DFT results

Compound	Functional	Shortest distance across the interface [Å]	Interface dipole (ID) [eV]
cubic ZnSe (110) covered by tetragonal Ta2Se (001)	r2SCAN+rVV10	3.46	-0.127
stannite Ag2ZnSnS4 (001) covered by rock-salt TbAs (100)	r2SCAN+rVV10	2.51	-0.622